{"compound": "rutile O₂Ti", "space_group": "P4₂/mnm", "method": "PET-OMAD-S (machine-learned potential)", "ΔE vs. anatase [meV atom⁻¹]": 17.47}
{"compound": "Ba2Cd2Au4ZnHg", "space_group": "C222", "method": "r²SCAN+SOC", "formation energy per atom [eV per atom]": -0.55}